Computed values

Q: What does r²SCAN give for LiAg₅In₂Al₄Se₁₂ (I4̄)?
A: The conduction-band effective mass is 0.17 m_0.

Q: What does HISS give for Zn₂SiGeSb₄ (I4̄) (remark: doubtful)?
A: The conduction-band effective mass is 0.16 m_0.

Q: What does PBEsol give for Mg₄SSeTe₂ (P3m1)?
A: The conduction-band effective mass is 0.21 m_0.

Task: estimate the r²SCAN result for InGaAlSb₂As (Cc).
Answer: conduction-band effective mass 0.05 m_0

Q: What does PBEsol give for BiSeO (I4/mmm) (remark: doubtful: the gap is so narrow that the bands may be inverted)?
A: The conduction-band effective mass is 0.25 m_0.

Task: estimate the r²SCAN+SOC result for CsKLi₂ZrTe₄ (P2) (remark: doubtful).
Answer: conduction-band effective mass 1.20 m_0

Q: What does HSE12+SOC give for Hg2Zn3S2Te3 (Imm2)?
A: The conduction-band effective mass is 0.10 m_0.

Q: What does HISS+SOC give for Zn₂SnSe₄ (P4̄2m)?
A: The conduction-band effective mass is 0.18 m_0.